Simulation summary

Within r²SCAN, an H atom (neighbours Zn at 1.76 Å (which has 3 O), Zn at 1.83 Å (3 O), Zn at 1.93 Å (4 O); nearest O at 2.64 and 2.65 Å) at an O vacancy holding one H (charge +1; as H on metal; the missing O was bonded to 1 In and 3 Zn; nearest metals Zn at 1.9 Å, Zn at 1.9 Å, Zn at 1.9 Å, In at 2.4 Å and Zn at 3.4 Å) in amorphous InGaZnO_x (In/Ga/Zn molar ratio 1/1/4) (remark: such values missed their lab check, which had only other elements; a learned potential made the glass; the sign means little, as η is near 1) is found to have a NQCC C_Q for ²H of 0.035 MHz and an electric-field-gradient (EFG) asymmetry η of 0.99.